First-principles data

PBEsol ΔSCF on r²SCAN+rVV10 geometries run on hydroxylated monoclinic ZrO2(-111), with 4.5 bridging OH per nm², surface Zr atom (bonded to 6 O, and to N of the adsorbate; 1.6 Å below the adsorbate-free surface's top heavy atom) beside intact adsorbed imidazole, coverage 0.75 per nm² (remark: its lab check passed, but had no case like this; less sure for a transition metal in a compound) finished: Zr 3d5/2 BE shift from the substrate signal = -0.25 eV